DFT results

(010) monoclinic Mg2CdZnSe4 surface in #8, 8.3 Å film | DFT-LDA | electron affinity (EA): 4.05 eV
cubic RuZn6 in #225 | hybrid DFT (HSE06) | formation energy from the elements: -0.17 eV atom⁻¹
(100) tetragonal LaAu2ZnAl surface in #119, 4.2 Å film | r²SCAN+SOC | vacuum work function: 3.94 eV
(10-10) rhombohedral BaAu2Sn surface in #166, 8.2 Å film | DFT (r2SCAN) | mean nearest-neighbour distance: 2.874 Å | slab thickness between the outermost nuclei: 6.369 Å | smallest interatomic separation: 2.646 Å
tetragonal Cu14InGa in #123, neutral copper vacancy (site 3 of 5), 32-atom cell | DFT (r2SCAN) | mean radial displacement of the defect's first coordination shell (positive outward): -0.018 Å | maximum change in position of a host atom: 0.151 Å
tetragonal SiGe in #115, carbon atom occupying a germanium lattice site (next to 2 Ge and 2 Si), 1 in 32 | HISS | computed maximum bandgap in the neighbourhood of the Fermi energy: 1.210 eV | computed energy of the lowest unoccupied state relative to the highest occupied state: 1.210 eV; vs observed: Si0.5Ge0.5 (alloy, amorphous): optical gap 1.43 eV (film, hydrogenated a-Si,Ge:H, about 50 at.% Ge, magnetron sputtered, Tauc plot)
rhombohedral ScPO3 in #160 | DFT (PBEsol) | volume per atom: 14.1 Å³/atom
(001) orthorhombic FeZn2 surface in #63, 10.5 Å film | WC | total magnetic moment per atom: 0.78 μ_B/atom
BiPO4 in Cmcm, (100) surface, 3.5 Å film | PBEsol+D3(BJ) | valence band maximum below the vacuum level: 7.26 eV
(0001) corundum-type Ga2O3 surface, 9.0 Å film | DFT (r2SCAN) | valence band maximum below the vacuum level: 7.03 eV
orthorhombic TiSnSb in #70 | hybrid DFT (HSE06) (remark: doubtful: it includes the strain energy of another functional's geometry) | formation energy from the elements: -0.38 eV atom⁻¹
rhombohedral Sr2TeBr2 in #166, neutral interstitial hydrogen atom, 35-atom cell, from the pure elements | BLYP+D3 (remark: doubtful: it includes the strain energy of another functional's geometry) | formation enthalpy: 1.68 eV
monoclinic Mn3Fe3Pt2Ni4 in #10, neutral nickel-on-manganese antisite (next to 4 Mn, 4 Ni and 4 Pt), 36-atom cell | DFT (PBEsol) | density of states within about 0.4 eV of the Fermi energy: 0.925 states/eV per atom | spin polarization ratio near the Fermi energy: -16.86 % | net spin magnetic moment per cell: 45.16 μB | largest local magnetic moment (spin contribution): 3.223 μB
trigonal LiBa3Ru2O9 in #164, neutral oxygen vacancy (next to 2 Ru), 30-atom cell, from the pure elements | DFT (PBEsol) | formation enthalpy: 3.13 eV
tetragonal ScZrBi in #129 | DFT (PBEsol) | bulk modulus B0: 84 GPa
orthorhombic Pd5Sn in #65 | DFT (PBEsol) | lowest optical-branch frequency at the BZ center (negative for an imaginary mode): 116.7 cm^-1
trigonal Cd3ZnS3Te in #156 | Stillinger-Weber (force field) (remark: without LO-TO splitting) | highest phonon wavenumber at q = 0 (without LO–TO splitting): 439 cm^-1
triclinic Zr7C2N5 in #2, phosphorus atom occupying a nitrogen lattice site (site 1 of 3), 1 in 10 | hybrid DFT (HSE06) | substitutional energy: 2.70 eV
(10-11) rhombohedral Ti4C surface in #166, 10.3 Å film | DFT (PBEsol) | density of states within about 0.2 eV of the Fermi energy: 1.076 states/eV per atom
Al5P2As2Sb in R3m | DFT (r2SCAN) | lattice parameter along the a axis: 4.025 Å | cell length c: 49.42 Å
MgTi in P4/nmm, Sn substituting for Mg, 1 in 18 | DFT (r2SCAN) | lattice parameter along the a axis: 2.892 Å | cell length c: 9.282 Å | average distance from the dopant site to its 12 nearest neighbors: 3.096 Å | change in average atomic volume: -0.258 %
monoclinic Sr2CuP2O8 in #12, neutral phosphorus vacancy, 26-atom cell | DFT (r2SCAN) (remark: not the ground state) | mean radial displacement of the defect's first coordination shell (positive outward): -0.232 Å | maximum change in position of a host atom: 1.224 Å
tetragonal LaCoGa6 in #123, neutral gallium-on-lanthanum antisite, 32-atom cell, from the pure elements | DFT (r2SCAN) (remark: doubtful: the cell's symmetry or starting geometry may have kept it from a lower structure) | formation enthalpy: 4.23 eV
rhombohedral ZnMn2SnO6 in #146, nitrogen atom occupying an oxygen lattice site (3-fold site), 1 in 24 | hybrid DFT (HSE06) (remark: doubtful) | computed maximum bandgap in the neighbourhood of the Fermi energy: 0.443 eV
monoclinic Sc6AsSe5 in #12 | DFT (r2SCAN) | volume per atom: 20.6 Å³/atom
Ru2Co3Cu5 in P-6m2 | OFR2 (remark: doubtful: it includes the strain energy of another functional's geometry) | formation energy from the elements: 0.12 eV atom⁻¹
orthorhombic K2CuNbSe4 in #70 | BEEF-vdW (remark: doubtful: it includes the strain energy of another functional's geometry) | formation energy from the elements: -0.96 eV atom⁻¹
tetragonal NaAg2Cl3 in #139 | hybrid DFT (HSE06) | lattice parameter along the a axis: 3.974 Å | cell length c: 16.83 Å | density: 4.311 g cm⁻³ | mean nearest-neighbour distance: 2.797 Å | smallest interatomic separation: 2.794 Å
(100) orthorhombic Pd5Te surface in #65, 8.1 Å film | hybrid DFT (HSE06) | computed energy gap: 0.00 eV; vs observed: bulk Pd5Te (phase not stated): band gap 0 eV (a metal, no gap)
(110) tetragonal PtPd4Ni4 surface in #139, 11.3 Å film | hybrid DFT (HSE06) (remark: doubtful: it includes the strain energy of another functional's geometry) | γ_surf: 1.13 J m⁻²
hexagonal Ni2PTe2 in #194, platinum atom occupying a nickel lattice site, 1 in 12 | PET-OMat-S (machine-learned potential) (remark: doubtful: it includes the strain energy of another functional's geometry) | substitutional energy: -0.02 eV
cubic RhCu7 in #225, neutral rhodium-on-copper antisite (next to 10 Cu and 2 Rh), 32-atom cell | DFT-LDA | density of states within about 0.4 eV of the Fermi energy: 0.499 states/eV per atom